Computed values

| formula | symmetry | system | functional | migration barrier for Ca by vacancies along the easiest path, by HSE06 [eV] |
|---|---|---|---|---|
| SrCa2N2 | No. 12 | ion: Ca, by: vacancy, directions: 1 | a search for hops corrected in HSE06 (with a learned potential, which alone relaxed some or all structures) | 0.54 |
| SrCa3Mn8O16 | Pm | ion: Ca, by: vacancy, directions: 1 | a search for hops corrected in HSE06 (with a learned potential, which alone relaxed some or all structures) | 0.30 |